DFT results

| Crystal | Space group | Case | Method | Result |
|---|---|---|---|---|
| Cu3Al5 | C2/m | at 16 GPa | EAM (force field) | V/N 12.3 Å^3/atom |
| Al4Zr2C5 | R-3m | +1.5% uniaxial strain along [1-100] | DFT-r2SCAN | unit-cell parameter a 3.375 angstrom; cell parameter along the c axis 40.91 angstrom; calculated density 4.366 g/cm3; mean NN distance 2.091 angstrom; shortest Al nearest-neighbour distance 1.935 angstrom; maximum distance from Al to its first-shell neighbors 2.157 angstrom |